| Formula | Symmetry | Case | Method | Remark | IP [eV] | lab value |
|---|---|---|---|---|---|---|
| rhombohedral RhLaSr₃O₆ | #167 | (011̄2) surface plane, terminated by a half-occupied layer of SrLa over O, from the bulk band edges | r2SCAN | The ionisation energy lies outside the usual range, so it may be wrong | 1.6 | - |
| orthorhombic TlCs₂Br₅ | #62 | (100) surface plane, terminated by Cs over 3 Br, from the bulk band edges | r²SCAN+rVV10 | - | 6.0 | - |
| pseudo-scheelite ReCsO₄ | - | (001) surface plane, terminated by O over O and Re, from the bulk band edges | HSE06 | - | 8.9 | - |
| KPdPS4 | P42/mnm | (112) surface, ending in half a plane of P over S, from the bulk band edges | r²SCAN+rVV10 | - | 5.5 | - |
| monoclinic Al₂Ag₂TeS₃ | #5 | (001) surface plane, terminated by Ag over Te, from the bulk band edges | HSE06 | - | 6.2 | - |
| triclinic TbNaP₂S₆ | #2 | (011) surface plane, terminated by S over Na, from the bulk band edges | r2SCAN | 4f levels left out | 6.1 | - |
| Sr5Si2N6 | C2/c | (110) surface, ending in N over Sr, from the bulk band edges | HSE06 | - | 2.7 | - |
| inverse spinel SnZn₂O₄ | #74 | (101) surface plane, terminated by a half-occupied layer of Zn over Zn and 4 O, from the bulk band edges | r2SCAN | - | 5.2 | SnZn2O4 (Fd-3m): ionisation energy = 7.94 eV |
| monoclinic Sn₂InBi₃Se₈ | #12 | (100) surface plane, terminated by Sn over 2 Se, from the bulk band edges | r²SCAN+rVV10 | - | 4.7 | - |
| Pr3SbO7 | Cmcm | (201) surface, ending in O (out of PrSbO2) over PrO (out of PrO2), O, PrO (out of PrO2) and PrSbO2, from the bulk band edges | HSE06 | 4f levels left out | 7.1 | - |
| arsenopyrite-type RuSbS | - | (010) surface plane, terminated by SbS over Ru, from the bulk band edges | HSE06 | - | 5.5 | - |
| cubic NiSr₂TeO₆ | #225 | (111) surface plane, terminated by a half-occupied layer of Ni over SrO₃, from the bulk band edges | HSE06 | - | 5.8 | - |
| C12H16CaK2N12O16 | C2/m | (11-1) surface, ending in H over O, from the bulk band edges | HSE06 | - | 7.6 | - |
| triclinic Co₂B₂O₅ | #2 | (011̄) surface plane, terminated by O over Co, from the bulk band edges | r²SCAN+U | - | 6.5 | - |
| cubic In₈As₇P | #216 | (110) surface plane, terminated by In₄As₄ over In₄As₃P, from the bulk band edges | HSE06 | - | 5.2 | - |
| monoclinic W₂InAgO₈ | #13 | (010) surface plane, terminated by 4 O over AgIn, from the bulk band edges | r2SCAN | - | 6.3 | - |
| monoclinic Sn₂Be₂AsP₃ | #5 | (111̄) surface plane, terminated by As over BeSn, from the bulk band edges | HSE06 | - | 5.3 | - |
| monoclinic Cr₂NiSe₄ | #12 | (201̄) surface plane, terminated by Se over Cr, from the bulk band edges | HSE06 | - | 5.7 | - |
| 2H-CrCuO₂ | - | (112̄0) surface plane, terminated by CrCuO2 over CrCuO2, from the bulk band edges | HSE06 | - | 5.2 | - |
| C22H24CuN4O4 | P-1 | (111) surface, ending in half a plane of H over half a plane of H and H, from the bulk band edges | HSE06 | - | 6.5 | - |
| monoclinic WMgO₄ | #13 | (111̄) surface plane, terminated by O over O and MgWO₂, from the bulk band edges | r2SCAN | - | 8.1 | - |
| trigonal Ag₂CaBaAs₂ | #164 | (011̄2) surface plane, terminated by Ag over As, from the bulk band edges | HSE06 | - | 2.9 | - |
| tetragonal HgMgSi₂As₄ | #82 | (101) surface plane, terminated by a half-occupied layer of Hg over As, from the bulk band edges | HSE06 | - | 5.2 | - |
| monoclinic NdP₅ | #11 | (110) surface plane, terminated by a half-occupied layer of P over P and P, from the bulk band edges | r2SCAN | 4f levels left out | 5.0 | - |
| orthorhombic BaP₁₀ | #36 | (010) surface plane, terminated by BaP over 2 P, from the bulk band edges | HSE06 | - | 4.6 | - |
| rhombohedral VSiF₆ | #148 | (101̄4) surface plane, terminated by F over F and VSiF₂, from the bulk band edges | r²SCAN+U | - | 6.0 | - |
| rhombohedral Al₃NaCs₂F₁₂ | #166 | (0001) surface plane, terminated by a half-occupied layer of Na over Cs, from the bulk band edges | r2SCAN | - | 7.1 | - |
| monoclinic BiAg₅O₄ | #14 | (001) surface plane, terminated by Ag over O, from the bulk band edges | HSE06 | - | 5.5 | - |
| thiospinel Rh₂FeS₄ | - | (100) surface plane, terminated by 2 S over 2 Rh, from the bulk band edges | HSE06 | - | 6.5 | - |
| triclinic Li₃GaB₂O₆ | #2 | (011) surface plane, terminated by Li over LiO₂, from the bulk band edges | r2SCAN | - | 6.5 | - |
| orthorhombic AgFeSe₂O₆ | #33 | (100) surface plane, terminated by O over O, Se, O and Ag, from the bulk band edges | HSE06 | - | 9.8 | - |
| Sr2GaWO6 | P21/c | (10-2) surface, ending in half a plane of Ga over O, from the bulk band edges | r²SCAN+U | - | 4.0 | - |